| formula | symmetry | functional | result |
|---|---|---|---|
| BaCuTeO$_{6}$ | P312 | SevenNet-0 (machine-learned potential) | volume 15 Å³ per atom |
| Ba2SrCl6 | P-62m | PET-OMat-S (machine-learned potential) | elastic constant C44 16.56 GPa; Poisson's ratio (Hill average) 0.314 |
| RbSe | P$\bar{6}$2m | HSE06 | computed band gap 2.0 eV |
| Bi$_{4}$S$_{3}$ | C2/m | r²SCAN+D3(BJ) | density of states within about 0.4 eV of the Fermi level 0.180 states/eV per atom |